First-principles data

1. Cd6 S5 Se1 [P3m1, no. 156], As atom occupying a S lattice site (As_S) (site 5 of 5), 6.67% As doping: PBE+D4 (remark: doubtful: the moment doesn't fit the electron count, so bands are partly filled on this k-mesh) total magnetic moment per cell 0.502 Bohr magnetons, largest local spin magnetic moment μ_spin 0.105 Bohr magnetons
2. N5 Sc3 Y2 [I4/mmm, no. 139], (110)-oriented surface, thickness t = 4.7 Å: r2SCAN+D3(BJ)-ATM E_vac − E_CBM 2.26 eV
3. Ga1 In1 O4 Zn1 [R3m, no. 160], (11-20)-oriented surface, thickness t = 5.0 Å: vdW-DF (remark: doubtful: the cells may differ in a second way, such as a distortion that only some of them made, so their differences needn't come from the stated change) E_vac − E_CBM 4.69 eV
4. Li2TaNbO6 [R3]: DFT-PBEsol atomic volume 10.5 Å^3/atom
5. Co1 Mo1 Si1 [F-43m, no. 216], (110)-oriented surface, thickness t = 5.9 Å: DFT-PBE net spin moment 0.00 μB per atom
6. ordered Ta0.75Nb0.25 [Fm-3m, no. 225]: DFT (LDA) electronic density of states near the Fermi level (within about 0.4 eV) 1.284 states/eV per atom
7. Bi1 I2 S2 Sb1 [Pmc2_1, no. 26], nanosheet, thickness of 2 layers: PBE+D3(BJ) ionisation energy 6.19 eV
8. beta-PtI2, (001)-oriented surface, thickness t = 6.7 Å: HSE06@PBE calculated minimum direct band gap 0.971 eV
9. C1 Hf2 N3 Ta2 [P-6m2, no. 187]: DFT-r2SCAN a 3.141 Å, lattice parameter c 10.68 Å
10. Al1 H4 Li1 [P-43m, no. 215], (110)-oriented surface, thickness t = 5.7 Å: DFT-PBEsol ionisation energy 6.99 eV
11. ordered Cd0.5Zn0.5O [Pmn2_1, no. 31], (100)-oriented surface, thickness t = 6.8 Å: DFT-PBEsol average nearest-neighbour interatomic distance 1.963 Å, slab thickness d between the centres of the outermost atoms 5.353 Å, minimum distance between any two atoms 1.876 Å
12. Ca4 O5 Zn1 [I4/m, no. 87], (110)-oriented surface, thickness t = 21.1 Å: rigid-ion Morse (force field) surface energy σ 1.25 J m-2